Computed values

## trigonal Co2F12Li5 (P312)
r2SCAN+U results
density: 3.51 g/cm³
energy above competing phases: 23 meV/atom

## monoclinic B2GaO6Sc (C2/c)
r²SCAN results
density: 4.59 g/cm³
cohesive energy: 6.41 eV/atom

## monoclinic ClLuO2Pb (P2_1/m)
r²SCAN results
density: 7.75 g/cm³
energy above competing phases: 67 meV/atom
cohesive energy: 5.38 eV/atom

## LiAu2TaS4 (P2/m)
HSE06+D3 results
density: 7.71 g/cm³
energy above competing phases: 155 meV/atom

## orthorhombic BaCu3O4 (Cmmm)
r²SCAN results
density: 5.45 g/cm³
energy above competing phases: 4 meV/atom
cohesive energy: 4.44 eV/atom

## cubic CuScSn (F-43m)
r²SCAN results
density: 6.34 g/cm³
energy above competing phases: -134 meV/atom
cohesive energy: 4.33 eV/atom
states at Fermi level: 0.14 per eV per atom

## monoclinic La2O6TiY (P2_1/c)
r²SCAN results
density: 6.12 g/cm³
energy above competing phases: 45 meV/atom
cohesive energy: 6.98 eV/atom

## Sr2Cl3 (P42/mcm), no spin
r²SCAN results
density: 2.80 g/cm³
cohesive energy: 3.98 eV/atom

## CsEuCl3 (Pnma)
PBE results
density: 3.62 g/cm³
energy above competing phases: -17 meV/atom
cohesive energy: 3.68 eV/atom

## tetragonal BaS3 (P-42_1m)
r2SCAN+rVV10 results
density: 3.95 g/cm³
energy above competing phases: -53 meV/atom
cohesive energy: 4.18 eV/atom
experiment: density = 3.94 g/cm³ (single crystal, X-ray density, X-ray diffraction)

## monoclinic Cs2F6W (C2/m)
PBE results
density: 5.06 g/cm³
energy above competing phases: -4 meV/atom
cohesive energy: 4.52 eV/atom

## Li5AuBi2 (I-42d)
r2SCAN+rVV10 results
density: 7.25 g/cm³
energy above competing phases: 27 meV/atom
cohesive energy: 2.64 eV/atom
states at Fermi level: 0.00 per eV per atom

## γ′-Co3Ta
r²SCAN results
density: 12.54 g/cm³
states at Fermi level: 0.67 per eV per atom
experiment: density = 12.25 g/cm³ (α, Cu3Au type, X-ray density, metastable phase, X-ray diffraction)

## Chevrel-phase Mo6S8Y
r²SCAN results
density: 5.60 g/cm³
energy above competing phases: -29 meV/atom
cohesive energy: 5.17 eV/atom
states at Fermi level: 0.37 per eV per atom

## O2V(M1)
r2SCAN+U results
density: 4.64 g/cm³
energy above competing phases: -10 meV/atom
experiment: density = 4.65 g/cm³

## orthorhombic BaFeNO (I2_12_12_1)
r2SCAN+rVV10 results
density: 5.87 g/cm³
cohesive energy: 5.07 eV/atom